First-principles data

GW (G0W0@r²SCAN) run on MgLa2GeO6 [R-3, No. 148], Y_La defect, 1 in 8 finished: calculated widest gap near the Fermi level = 7.295 eV, calculated gap between filled and empty levels = 7.295 eV